crystal, system, functional, remark, calculated doping-induced band gap change between the host-like band edges [eV]
ZnO (space group P6_3mc) doped with 8.8×10²⁰ cm⁻³ of Hf replacing 2.08% of the Zn atoms, "periodic neutral impurities, r2SCAN lattice of the undoped host, spin-orbit coupling neglected", LAK on r2SCAN geometries, the same calculation in HSE06 missed its lab check, -0.025
GaAs (F-43m) with Te on 3.12% of the As sites (6.9×10²⁰ cm⁻³), "periodic array of neutral dopants, at the undoped r2SCAN lattice, no spin-orbit coupling", r2SCAN, the same calculation in HSE06 missed its lab check, 0.029
SnO2 (P42/mnm) doped on the Sn site at an atomic ratio Ce/(Ce + Sn) = 3.12% (8.6×10²⁰ cm⁻³), "periodic neutral impurities, r2SCAN lattice of the undoped host, spin-orbit coupling neglected", LAK on r2SCAN geometries, the same calculation in HSE06 missed its lab check, 0.188
"In2O3 (cubic, Ia-3) with a substitutional Sb content of 9.5×10²⁰/cm³ (3.12% of In lattice sites)", "uncharged dopants in a regular array, each next to 6 oxygen atoms, r2SCAN lattice as before doping, point symmetry -3 at the dopant, SOC ignored", r2SCAN, "the same calculation in HSE06 missed its lab check; another form is close in energy, and other methods may prefer it", -0.159
"In2O3 (cubic, Ia-3) with a substitutional Lu content of 9.5×10²⁰/cm³ (3.12% of In lattice sites)", "uncharged dopants in a regular array, each next to 6 oxygen atoms, r2SCAN lattice as before doping, point symmetry 2 at the dopant, SOC ignored", LAK on r2SCAN geometries, "the same calculation in HSE06 missed its lab check; another form is close in energy, and other methods may prefer it", 0.091
"InP:Mg (F-43m, N_Mg = 6.1×10²⁰ cm⁻³, 3.12% of In sites)", "ordered doping with neutral centers, lattice parameters constrained to undoped r2SCAN+rVV10 values, excluding spin-orbit coupling", TASK on r2SCAN geometries, the same calculation in HSE06 missed its lab check, 0.049
heavily silicon-doped β-Ga2O3 (C2/m) with dopants occupying 4.17% of the gallium sites (1.6×10²¹ atoms/cm³), "neutral dopants periodically arranged on C_s sites with 4-fold oxygen coordination, undoped lattice constants from r2SCAN, SOC omitted", r2SCAN, the same calculation in HSE06 missed its lab check, -0.017
"Pb-doped SiGe (F-43m, 7.3×10²⁰ cm⁻³, 3.12% of Si sites substituted)", "ordered alloy, periodic array of neutral dopants, at the undoped r2SCAN lattice, no spin-orbit coupling", LAK on r2SCAN geometries, the same calculation in HSE06 missed its lab check, -0.084